First-principles data

Crystal; Symmetry; Theory; Result
YMgRh4Sb2; R-3m; r²SCAN; "unscreened plasma energy of free electrons 4.11 eV; least unscreened plasma energy over polarisations 3.70 eV; lowest plasmon 17.62 eV; plasmonic quality −ε1/ε2 at 633 nm 0.00; sunlight absorbed by an opaque piece 45 %; daylight through a 10 nm film 30 %"
ordered In2.5Ga0.5Sn2; P4/mmm; r²SCAN; "unscreened plasma energy of free electrons 9.62 eV; least unscreened plasma energy over polarisations 9.29 eV; lowest plasmon 12.23 eV; plasmonic quality −ε1/ε2 at 633 nm 2.6; sunlight absorbed by an opaque piece 11 %; daylight through a 10 nm film 15 %"
orthorhombic MnCoSi; Pnma; r²SCAN; "unscreened plasma energy of free electrons 3.06 eV; least unscreened plasma energy over polarisations 2.82 eV; lowest plasmon 20.87 eV; sunlight absorbed by an opaque piece 46 %; daylight through a 10 nm film 19 %; width of hyperbolic range 0.00 eV"
Pa3PuO8; Pm-3m; r2SCAN+U; "unscreened plasma energy of free electrons 1.35 eV; lowest plasmon 12.54 eV; sunlight absorbed by an opaque piece 80 %; daylight through a 10 nm film 82 %; mean interband ε2 from 800 to 2500 nm 6.7"
HfRh4Zn2In; P4/mmm; r²SCAN; "unscreened plasma energy of free electrons 3.72 eV; least unscreened plasma energy over polarisations 3.66 eV; lowest plasmon 13.62 eV; sunlight absorbed by an opaque piece 47 %; daylight through a 10 nm film 22 %; width of hyperbolic range 0.00 eV"
ZrNbAs; Pmmn; r²SCAN; "unscreened plasma energy of free electrons 3.82 eV; least unscreened plasma energy over polarisations 3.26 eV; lowest plasmon 19.53 eV; sunlight absorbed by an opaque piece 42 %; daylight through a 10 nm film 20 %; width of hyperbolic range 0.00 eV"
Sr2MgPd4In3; P-4m2; r²SCAN; "unscreened plasma energy of free electrons 4.80 eV; least unscreened plasma energy over polarisations 3.97 eV; lowest plasmon 10.31 eV; plasmonic quality −ε1/ε2 at 633 nm 1.1; sunlight absorbed by an opaque piece 29 %; daylight through a 10 nm film 45 %"
Ba4AuZn3; Pmm2; r²SCAN; "unscreened plasma energy of free electrons 2.71 eV; least unscreened plasma energy over polarisations 1.79 eV; lowest plasmon 7.91 eV; plasmonic quality −ε1/ε2 at 633 nm 0.66; sunlight absorbed by an opaque piece 40 %; daylight through a 10 nm film 43 %"
BaMg2Pd3; P6/mmm; r²SCAN; "unscreened plasma energy of free electrons 4.68 eV; least unscreened plasma energy over polarisations 3.61 eV; lowest plasmon 7.19 eV; plasmonic quality −ε1/ε2 at 633 nm 0.47; sunlight absorbed by an opaque piece 37 %; daylight through a 10 nm film 32 %"
MnPd2As; Fm-3m; r²SCAN; "unscreened plasma energy of free electrons 5.11 eV; lowest plasmon 12.53 eV; sunlight absorbed by an opaque piece 46 %; daylight through a 10 nm film 25 %; mean interband ε2 from 800 to 2500 nm 20"
α-YbPdSn; -; r²SCAN; "unscreened plasma energy of free electrons 3.09 eV; least unscreened plasma energy over polarisations 2.75 eV; lowest plasmon 13.28 eV; plasmonic quality −ε1/ε2 at 633 nm 0.01; sunlight absorbed by an opaque piece 44 %; daylight through a 10 nm film 27 %"
V8Al4C3N; P-3m1; r²SCAN; "unscreened plasma energy of free electrons 3.88 eV; least unscreened plasma energy over polarisations 1.65 eV; lowest plasmon 13.54 eV; sunlight absorbed by an opaque piece 48 %; daylight through a 10 nm film 25 %; width of hyperbolic range 0.00 eV"
Y3Pd8Cu; R3m; r²SCAN; "unscreened plasma energy of free electrons 3.27 eV; least unscreened plasma energy over polarisations 3.05 eV; lowest plasmon 9.36 eV; sunlight absorbed by an opaque piece 40 %; daylight through a 10 nm film 21 %; width of hyperbolic range 0.00 eV"
Ba2Ag7In; P-4m2; r²SCAN; "unscreened plasma energy of free electrons 4.24 eV; least unscreened plasma energy over polarisations 3.61 eV; lowest plasmon 7.74 eV; plasmonic quality −ε1/ε2 at 633 nm 0.93; sunlight absorbed by an opaque piece 30 %; daylight through a 10 nm film 36 %"
Y6S5; C2/m; r²SCAN; "unscreened plasma energy of free electrons 2.81 eV; least unscreened plasma energy over polarisations 2.62 eV; lowest plasmon 12.97 eV; plasmonic quality −ε1/ε2 at 633 nm 1.1; sunlight absorbed by an opaque piece 35 %; daylight through a 10 nm film 49 %"
Ca2Ni4InGe3; P-4m2; r²SCAN; "unscreened plasma energy of free electrons 4.60 eV; least unscreened plasma energy over polarisations 3.78 eV; lowest plasmon 13.99 eV; plasmonic quality −ε1/ε2 at 633 nm 0.48; sunlight absorbed by an opaque piece 36 %; daylight through a 10 nm film 37 %"